r2SCAN predicts that the (100) surface of BaCuGa3 in I4mm (4.4 Å film) has a density of electronic states g(E) within roughly 0.2 eV on either side of the Fermi level of 0.754 states/eV per atom.

HSE06 predicts that titanium replacing bismuth (Ti_Bi) in Bi2S3O12 in C2/c (1 out of 4) has a calculated gap between the highest occupied and lowest unoccupied levels of 3.302 eV and a net μ_spin per cell of 1 μ_B.

PET-OMat-S (machine-learned potential) predicts that Sn2Ge3SeTe4 in Imm2 has an atomic volume of 29 A^3/atom.

rev-vdW-DF2 predicts that SnTaSe2 in P6_3/mmc (remark: doubtful) has a density of electronic states g(E) within roughly 0.2 eV on either side of the Fermi level of 0.414 states/eV per atom.